Simulation summary

| Crystal | Symmetry | Case | Method | Remark | Work function [eV] |
|---|---|---|---|---|---|
| cubic ScZrPtPd | F-43m | (110) face, slab thickness = 9.3 Å | r2SCAN+SOC | - | 3.7 |
| orthorhombic Co2PtCu2 | Immm | (110) face, slab thickness = 8.4 Å | optPBE-vdW | - | 5.2 |
| rhombohedral ScIr2Ga4 | R-3m | (0001) face, slab thickness = 20.7 Å | HSE06 | - | 4.0 |
| tetragonal Ir8Rh | I4/mmm | (100) face, slab thickness = 8.1 Å | HSE06 | - | 4.7 |
| Ba3Au3Ag2 | Cmcm | (010) surface, 11.6 Å film | HSE06 | - | 2.1 |
| cubic RbNa2Bi | Fm-3m | (110) face, slab thickness = 14.1 Å | PBEsol | - | 3.0 |
| BaSrAgBi | F-43m | (110) surface, 11.5 Å film | GAM | doubtful | 3.0 |
| orthorhombic Ba2SnBi2 | Immm | (001) face, slab thickness = 15.3 Å | HISS | - | 1.3 |
| hexagonal TiIrGe | P-6m2 | (11-20) face, slab thickness = 10.6 Å | WC | - | 4.6 |
| tetragonal TiPt2Al | P4/mmm | (110) face, slab thickness = 4.0 Å | PBEsol | - | 4.6 |
| tetragonal MoRh4Pt4 | I4/mmm | (100) face, slab thickness = 16.3 Å | r2SCAN | - | 5.1 |
| tetragonal LaRh2P2 | I4/mmm | (100) face, slab thickness = 4.1 Å | r2SCAN | - | 4.0 |